Simulation summary

Calculations on MgSO3·5H2O (P1) (no spin) with r2SCAN+rVV10 yield a volume of 8 Å³/atom.
With r2SCAN meta-GGA, we obtain for InPd6Gd (Fm-3m) a calculated band gap of 0.0 eV.
Calculations on HgLa2Ca4Sr (P4/mmm) with r2SCAN meta-GGA yield an energy of formation of -0.1 eV/atom.
Calculations on Pt2CaO4 (P42/mmc) with GGA-PBEsol yield a volume of 13 Å³/atom.
With r2SCAN+U, we obtain for CrCO3 (P21/m) a density of 3.47 g/cm³ and an energy above competing phases of 179 meV/atom.
With r2SCAN meta-GGA, we obtain for half-Heusler BiPtLa an energy given off on taking up N2 of 0.86 eV per molecule and a mass that the first step takes up as N2 of 2.6 %.
With r2SCAN+rVV10, we obtain for KLi3S2 (Pmn21) a net moment of 0.0 μB/atom.
With HSE06 hybrid DFT, we obtain for SrMgF4 (Cmc21) a bulk modulus in HSE06 of 70 GPa, a shear modulus in HSE06 of 33 GPa and a Young's modulus in HSE06 of 85 GPa.